Computed values

rhombohedral lead zinc telluride (PbZnTe₂) (space group No. 160), biaxially strained by -1% in the (0001) plane by rVV10 → calculated minimum direct energy gap 0.881 eV
monoclinic NaLiV₂Se₃S (space group No. 12), (001) biaxial strain, ε∥ = +3%, ε⊥ = 0 by GW (G0W0@HSE06) → calculated minimum direct energy gap 1.069 eV
orthorhombic Au₂ZnGeS₄ (space group No. 31) by HSE06 → calculated minimum direct energy gap 2.018 eV
monoclinic beryllium cadmium selenide (Be₂CdSe₃) (space group No. 9) by HSE06 → calculated minimum direct energy gap 3.364 eV
monoclinic indium gallium aluminum antimonide (InGaAl₃Sb₅) (space group No. 8), (001) biaxial strain, ε∥ = +1.6%, ε⊥ = 0 by LDA → calculated minimum direct energy gap 0.303 eV
monoclinic C₆H₁₁Cl₃O₂ (space group No. 14), at 2 GPa by DD-RSH-CAM → calculated minimum direct energy gap 9.790 eV
orthorhombic BaPbAl₄Se₄Te₄ (space group No. 21), with the lattice vectors of BaCaAl₄Se₄Te₄ by HSE06 → calculated minimum direct energy gap 2.800 eV
hexagonal HfSiC₂ (space group No. 186) by PBEsol → calculated minimum direct energy gap 0.986 eV
hexagonal Xe (space group No. 194), at 8 GPa by GLLB-SC → calculated minimum direct energy gap 9.733 eV [lab value: Xe (fcc, Fm-3m) at ambient pressure: band gap 9.3 eV]
cubic cesium lead mercury chloride (Cs₂PbHgCl₆) (space group No. 225) by HSE06 → calculated minimum direct energy gap 3.156 eV, hole effective mass (harmonic mean over directions) 0.471 mₑ
monoclinic FeSeO (space group No. 14), at 15 GPa by HSE06 → calculated minimum direct energy gap 2.973 eV
PbSnTe2 (space group P-1) by HSE06 → calculated minimum direct energy gap 0.876 eV
cubic TiS₂ (space group No. 227) by ωB97X → calculated minimum direct energy gap 4.261 eV
Cd6Se4TeS (space group C222) by TPSSh → calculated minimum direct energy gap 1.327 eV
hexagonal SbSeBr (space group No. 186), with the lattice vectors of SbSeCl by GW (G0W0@PBE) → calculated minimum direct energy gap 1.216 eV
InTaF6 (space group R-3) by LDA → calculated minimum direct energy gap 3.645 eV